First-principles data

[r²SCAN+rVV10] Cd1 S1 Te1 Zn1 (R3m): modulus of rigidity = 20 GPa, modulus of elasticity = 54 GPa
[DFT-r2SCAN] Al1 I1 Te1 (Pnnm), (010) surface plane: ionisation energy = 6.24 eV
[DFT-r2SCAN] Al1 Ga1 O8 P2 (C2): net magnetization = 0.00 μB/atom
[r²SCAN+U] Fe2 O5 P1 (C2/c): K0 = 166 GPa